Within TASK, V_C near the 4H-SiC/SiO$_2$ interface, SiO$_2$ on both polar faces (Si-coordinated site (CN = 4) in 4H-SiC, d = 3.8 Å from interface 1, (0001) Si face in contact with SiO$_2$) (remark: one site in one model; the same calculation in HSE06 missed its lab check) is found to have a thermodynamic transition level ε(+2/+1) relative to the 4H-SiC valence band maximum of 1.14 eV, a thermodynamic transition level ε(+1/0) relative to the 4H-SiC valence band maximum of 1.41 eV, a thermodynamic transition level ε(0/-1) relative to the 4H-SiC valence band maximum of 2.24 eV and a thermodynamic transition level ε(-1/-2) relative to the 4H-SiC valence band maximum of 2.26 eV.